First-principles data

- F diffusion along the coherent interface of W(001) with TiN(001), domain-matched at 1:1 surface unit cells, 0° twist, TiN carrying strains of 5.9% and 5.9%: RPBE (remark: the same calculation in r2SCAN missed its lab check; an idealized interface) energy of the substitutional F above the most stable state of F there 0.73 eV
- α-cristobalite SiO2(101) with 4.9 single silanols per nm², band of the antisymmetric Mo-Cl stretch of Cl bonded to Mo (the lower in wavenumber of 2 such; one mode per cell) at the reacting site before the step O-MoCl4* + AlEt3 → O-MoEtCl3* + AlEt2Cl (earlier: MoCl5 binds at O-H and loses Cl as HCl), 1.6 nm² cell: rev-vdW-DF2 mean length of the stretching bonds 2.298 Å